First-principles data

| Crystal | Symmetry | System | Functional | Remark | Result | experimental value |
|---|---|---|---|---|---|---|
| Mg2 Mn1 N4 Tc1 | P2 | - | r2SCAN | - | nearest neighbours (Mn–N) 2.01 Å; nearest neighbours (Tc–N) 2.04 Å; nearest neighbours (Mg–N) 2.11 Å | - |
| Co3 Ga1 Sm3 | Cmcm | - | r2SCAN | - | energy above hull 50 meV/atom | - |
| NbNiAu | C2/m | - | r2SCAN | - | field gradient's asymmetry (Nb) 0.68 | - |
| Mn2 O9 Sr3 Ti1 | P$\bar{3}$m1 | - | r2SCAN | - | Neel temperature 109 K; mean field temperature 204 K; slowest magnon speed 9.7 km/s | - |
| Ge1 Mg1 Sr1 | Pnma | substitutional N impurity at the Ge site (N$_{Ge}$) | HSE06 | - | transition level above valence band (+1/0) 0.17 eV; transition level below conduction band (+1/0) 0.23 eV | - |
| hcp nickel | P6$_3$/mmc | - | r2SCAN with spin–orbit coupling | - | magnetic anisotropy constant -2.51 MJ/m³; magnetic anisotropy energy -0.17 meV per magnetic atom | Ni (fcc, Fm-3m): magnetic anisotropy constant = -0.0049 MJ/m³ (293 K, first cubic anisotropy constant) |
| Ga1 Ir1 O4 | P2$_1$/c | - | r2SCAN | - | states at Fermi level with spin-orbit coupling 0.12 per eV per atom | - |
| As1 Au1 La4 S2 | P2/m | - | r2SCAN+rVV10 | - | field gradient Vzz (Au) -13.1 ×10²¹ V/m²; field gradient's asymmetry (Au) 0.33; quadrupole coupling size (Au) 173 MHz; highest NQR line (Au) 87.8 MHz | - |
| F6 Fe1 O2 | P$\bar{1}$ | - | r2SCAN+rVV10 | - | computed least direct gap 1.17 eV | - |
| Ba3AgPdO6 | R-3c | - | HSE06 | - | sizes of the largest moments within atomic spheres (Ag) 0.33 μB; sizes of the largest moments within atomic spheres (O) 0.23 μB | - |
| Bi1 Ca1 F1 S2 | P4/nmm | - | r2SCAN+rVV10 shifted to the HSE06 gap | - | direct absorption at 589 nm 28 per μm | - |
| H4 Li3 Rh1 | Cmcm | - | r2SCAN shifted to the HSE06 gap | - | direct absorption at 589 nm 28 per μm | - |
| Ge1 Ir1 La1 Si2 | I4mm | - | r2SCAN | - | quadrupole coupling size (Ir) 131 MHz; highest NQR line (Ir) 65.5 MHz | - |
| In2 Ir1 Sc3 | Cmmm | 193Ir Mössbauer effect | r2SCAN | - | quadrupole splitting (Ir) -1.13 mm/s; field gradient Vzz (Ir) -7.34 ×10²¹ V/m²; field gradient's asymmetry (Ir) 0.05 | - |
| TcO3F | P21/c | at 300 K | r2SCAN+rVV10 | - | isotopically pure lattice thermal conductivity 1.8 W/(m K); heat capacity weighted anharmonic linewidth percent of frequency 2.6 | - |
| B2 Ir2 La1 Rh1 | Cmmm | - | r2SCAN | - | field gradient Vzz (Ir) -12.7 ×10²¹ V/m²; field gradient's asymmetry (Ir) 0.88; quadrupole coupling size (Ir) 251 MHz; highest NQR line (Ir) 141 MHz; field gradient Vzz (B) -0.17 ×10²¹ V/m² | - |
| Ba1 Sb2 Sr2 | P$\bar{3}$m1 | - | r2SCAN with spin–orbit coupling | The undoped crystal's own electrons and holes change the coefficient by 10 μV/K or more up to 10¹⁸ per cm³ at 900 K, and the second set's often at heavier doping and lower temperature too. Those values hang on the gap, and on giving electrons and holes the same relaxation time. r2SCAN usually makes a gap too narrow. HSE06 gives these bands a gap of 1.58 eV | undoped carriers of each sign (600 K) 2.6e+14 per cm³ | - |
| O3 Rh1 Sr2 | Immm | - | r2SCAN shifted to the HSE06 gap | - | refractive index at 589 nm 1.99 | - |
| As2 Ba1 Mn1 Ru1 | I$\bar{4}$m2 | - | r2SCAN with spin–orbit coupling | - | magnetic anisotropy constant 0.38 MJ/m³; magnetic anisotropy energy 0.26 meV per magnetic atom; magnetic anisotropy field 3.4 T; magnetic hardness parameter 2.49; bound on the energy product 15 kJ/m³ | - |
| Zr5Ti7O24 | Pc | Ti on Zr's site, site 2a at 0 0.08 0, in the growth that favours it most | r2SCAN with HSE06 band edges | Its formation energy is below zero at every Fermi level, so either the crystal takes up this defect in bulk, or a competing phase that would limit it isn't listed | formation energy with Fermi level at valence band top (charge 0) -0.42 eV | - |
| Ir3 Ni1 Rh3 | P6$_3$/m | 193Ir Mössbauer effect | r2SCAN | - | quadrupole splitting (Ir) -0.12 mm/s; field gradient Vzz (Ir) -0.75 ×10²¹ V/m²; field gradient's asymmetry (Ir) 0.47 | - |
| Au1 Hf1 Pd2 | P4/mmm | 197Au Mössbauer effect | r2SCAN | - | quadrupole splitting (Au) 2.39 mm/s; field gradient Vzz (Au) 22.6 ×10²¹ V/m²; field gradient's asymmetry (Au) 0.00 | - |
| C30H28S2 | P-1 | - | r2SCAN+rVV10 shifted to the HSE06 gap | - | efficiency of an ideal solar cell 0.5 μm thick by direct absorption 4.1 % | - |
| Cl6 Cu2 Ni1 Rb2 | P$\bar{1}$ | - | r2SCAN+U+rVV10 shifted to the HSE06 gap | - | onset of direct absorption at 1 per μm 3.20 eV; computed onset above band gap 0.05 eV; onset of direct absorption at 10 per μm 5.41 eV; direct absorption at 589 nm 0.00 per μm; efficiency of an ideal solar cell 0.5 μm thick by direct absorption 2.8 % | - |